GaAl2PAs2 (P3m1) (biaxially strained by +2% in the (0001) plane) was studied in DFT-PBEsol (remark: without LO-TO splitting), where its highest zone-center phonon equals 388 cm⁻¹. Within DFT-PBEsol, NbWCo6 (P-6m2) (-2.4% biaxial strain in the (0001) plane) is found to have a volume of 10.9 Å³ per atom. YFe2C2 (Fddd) was studied in DFT-PBE, where its largest spin moment on one atom equals 0.000 μB. Al2PSb (R3m) (biaxially strained by -1% in the (0001) plane) was studied in DFT (LDA), where its volume equals 23.6 Å³ per atom.